We ran r²SCAN on Na3RuH7 (space group P42/mnm) and found that its strongest Raman line is 2082 cm-1, its strongest Raman line percent of area is 38, its strongest Raman line efficiency is 500 ×10⁻⁹ per cm per sr, its total Raman efficiency is 1300 ×10⁻⁹ per cm per sr and its mean electronic permittivity is 3.20. When BaGa2Se2S2 (space group Cccm) (at T = 600 K) is calculated with r2SCAN+rVV10, the lattice thermal conductivity is 1.7 W/(m K), the isotopically pure lattice thermal conductivity is 1.7 W/(m K), the lattice thermal conductivity in 100 nm grains is 1.3 W/(m K), the lattice thermal diffusivity is 1.1 mm²/s, the isochoric heat capacity is 1.50 MJ/(m³ K) and the heat capacity weighted anharmonic linewidth percent of frequency is 4.2. When inverse spinel magnesium orthotitanate (space group Imma) is calculated with r²SCAN (remark: has imaginary modes), the electronic permittivity is 3.87, the refractive index is 1.97, the birefringence is 0.268, the reflectance below the gap is 0.106, the electronic polarisability is 8.75 Å³ per formula unit and the highest polar longitudinal frequency is 802 cm-1. Experimentally, Mg2TiO4 (cubic, Fd-3m) has a refractive index of 1.959 (at 589 nm). When Sr2Cu(BO3)2 (space group C2/m) (at T = 600 K) is calculated with r²SCAN, the frequency below which heat is carried in 100 nm grains (50%) is 86 cm-1 and the frequency below which heat is carried in 100 nm grains (90%) is 364 cm-1. When molybdenum dibromide dioxide (space group Cc) is calculated with r2SCAN+SOC (remark: The undoped crystal's own electrons and holes change the coefficient by 10 μV/K or more up to 10¹⁸ per cm³ at 900 K, and the second set's often at heavier doping and lower temperature too. Those values hang on the gap, and on giving electrons and holes the same relaxation time. r2SCAN usually makes a gap too narrow. HSE06 gives these bands a gap of 1.98 eV), the undoped conductivity over relaxation time (900 K) is 0.0019 ×10¹⁸ per Ω m s. When CaNb2F12 (space group C2) is calculated with r2SCAN+rVV10 and r2SCAN, the mean longitudinal polar phonon is 50 meV. We ran r2SCAN+rVV10 on laitakarite (Bi4Se3) (at T = 300 K) and found that its frequency below which heat is carried (50%) is 30 cm-1 and its frequency below which heat is carried (90%) is 71 cm-1. We ran r²SCAN on Nd4Si3S12 (space group R3c) (at T = 600 K) and found that its frequency below which heat is carried in 100 nm grains (50%) is 42 cm-1 and its frequency below which heat is carried in 100 nm grains (90%) is 148 cm-1. When La2IrIn8 (space group P4/mmm) is calculated with r²SCAN, the phonon energy below which half of the resistivity at 77 K lies is 9.3 meV. When LaCO (space group C2/m) is calculated with r²SCAN, the nearest neighbours (C–C) is 1.25 Å and the nearest neighbours (La–O) is 2.40 Å. We ran r2SCAN+rVV10 on high-temperature germanium diselenide and found that its mean on site force constant (Ge) is 222 N/m and its mean on site force constant (Se) is 127 N/m. We ran r²SCAN on SrNiGe3 (space group I4mm) and found that its superconducting gap is 0.060 meV, its London penetration depth is 49 nm, its coherence length is 1700 nm, its Sommerfeld coefficient with phonon enhancement is 5.7 mJ/(K² mol of formula units), its states of both spins at Fermi level is 0.34 per eV per atom and its plasma energy is 4.8 eV. When BiMgO2F (space group P4mm) (at T = 300 K) is calculated with r2SCAN+rVV10, the lattice thermal conductivity within one 100 nm grain (a) is 5.6 W/(m K), the lattice thermal conductivity within one 100 nm grain (b) is 5.6 W/(m K) and the lattice thermal conductivity within one 100 nm grain (c) is 1.7 W/(m K). When the Se 3d level in CuGa3P2Se2 (space group P-4m2) (reference: 2H-NbSe2, in space group 194) is calculated with r²SCAN, the binding energy from the valence band top is 54.53 eV, the binding energy shift is 1.43 eV, the initial state part of the shift is 0.83 eV and the screening part of the shift is 0.60 eV. When breithauptite (NiSb) (space group P63/mmc) is calculated with PBEsol+SOC, the phonon energy below which half of the resistivity at 77 K lies is 12 meV. When β-hafnium nitride bromide (at T = 600 K) is calculated with r2SCAN+rVV10, the lattice thermal conductivity (a) is 9.1 W/(m K), the lattice thermal conductivity (b) is 9.1 W/(m K) and the lattice thermal conductivity (c) is 0.78 W/(m K). We ran r²SCAN on ZrPtGa (space group P-62c) and found that its superconducting temperature at other mu star (0.10) is 1.8 K and its superconducting temperature at other mu star (0.16) is 0.56 K. We ran r2SCAN+SOC on AgBiZnO4 (space group Imma) (remark: The undoped crystal's own electrons and holes change the coefficient by 10 μV/K or more up to 10²¹ per cm³ at 300 K, up to 10²¹ at 600 K and up to 10²¹ at 900 K, and the second set's often at heavier doping and lower temperature too. Those values, of which some even have their sign reversed, hang on the overlap, and on giving electrons and holes the same relaxation time. r2SCAN can close a real gap. HSE06 gives these bands a gap of 0.37 eV; The holes are so heavy that they may hop rather than move in bands, which the calculation assumes) and found that its undoped conductivity over relaxation time (a, 300 K) is 6.2 ×10¹⁸ per Ω m s, its undoped conductivity over relaxation time (a, 600 K) is 11 ×10¹⁸ per Ω m s, its undoped conductivity over relaxation time (a, 900 K) is 16 ×10¹⁸ per Ω m s, its undoped conductivity over relaxation time (b, 300 K) is 4.5 ×10¹⁸ per Ω m s, its undoped conductivity over relaxation time (b, 600 K) is 9.7 ×10¹⁸ per Ω m s and its undoped conductivity over relaxation time (b, 900 K) is 16 ×10¹⁸ per Ω m s. We ran r2SCAN+SOC on holes in the valence band of warwickite MgScO(BO3) and found that its Seebeck coefficient at 600 K (doping 1e+18 per cm³) is 777 μV/K, its Seebeck coefficient at 600 K (doping 1e+19 per cm³) is 579 μV/K, its Seebeck coefficient at 600 K (doping 1e+20 per cm³) is 381 μV/K and its Seebeck coefficient at 600 K (doping 1e+21 per cm³) is 188 μV/K. When holes in the valence band of rubidium permanganate (space group Pnma) is calculated with HSE06+SOC (remark: The holes are so heavy that they may hop rather than move in bands, which the calculation assumes), the highest power factor over relaxation time (300 K) is 9.2 ×10¹⁰ W/(m K² s), the highest power factor over relaxation time (600 K) is 13 ×10¹⁰ W/(m K² s) and the highest power factor over relaxation time (900 K) is 14 ×10¹⁰ W/(m K² s). We ran HSE06+SOC on holes in Hg2Ge2AsP3 (space group C2) and found that its Seebeck coefficient at 900 K (doping 1e+18 per cm³) is 168 μV/K, its Seebeck coefficient at 900 K (doping 1e+19 per cm³) is 397 μV/K, its Seebeck coefficient at 900 K (doping 1e+20 per cm³) is 232 μV/K and its Seebeck coefficient at 900 K (doping 1e+21 per cm³) is 107 μV/K. When Co2TiGe (space group Fm-3m) is calculated with r²SCAN, the highest phonon frequency is 319 cm-1, the mean phonon frequency is 212 cm-1, the Debye temperature of the mean phonon frequency is 407 K, the widest phonon gap is 10 cm-1, the zero point energy is 39.4 meV/atom and the isochoric specific heat at 298 K is 0.382 J/(g K). We ran HSE06+SOC on holes in Ba3CdTa2O9 (space group P-3m1) and found that its highest power factor over relaxation time (300 K) is 49 ×10¹⁰ W/(m K² s), its highest power factor over relaxation time (600 K) is 76 ×10¹⁰ W/(m K² s) and its highest power factor over relaxation time (900 K) is 79 ×10¹⁰ W/(m K² s). We ran r²SCAN on TiSn9O20 (space group C2/m) and found that its strongest infrared line is 411 cm-1, its strongest infrared line's intensity is 5491 km/mol, its total infrared intensity is 26808 km/mol and its highest polar longitudinal frequency is 755 cm-1.